Simulation summary

Within DFT (PBEsol), orthorhombic AlScN2 (space group Pmc21) is found to have a photon energy at which the absorption coefficient reaches 10 μm⁻¹ of 3.127 eV, a R(589 nm) of 21.87 %, a real part of the complex refractive index at 589 nm of 2.757, an extinction coefficient κ (λ = 589 nm) of 0.001, a real part of the complex refractive index at 193 nm of 2.359 and an extinction coefficient κ (λ = 193 nm) of 1.687.